Simulation summary

| Formula | Space group | Method | B<sub>0</sub> [GPa] |
|---|---|---|---|
| LaMnSb2 | P4/nmm | PET-OMat-S (machine-learned potential) | 47 |